Simulation summary

We ran MS-PBEl on the point defect V_Cu[0] (next to 6 Al and 6 Cu) in Ag₂Cu₂Al₃ (space group R3m, rhombohedral) (28-atom host supercell, chemical potentials taken from the elemental phases) (remark: doubtful: it includes the strain energy of another functional's geometry) and found that its defect formation energy is 1.0 eV.